Calculated properties

According to SevenNet-l3i5 (machine-learned potential), a palladium substitutional on nickel (PdNi) in Hf3Fe2Ni in P4/mmm, No. 123 (1/4 substitution) has a substitutional energy of -0.32 eV.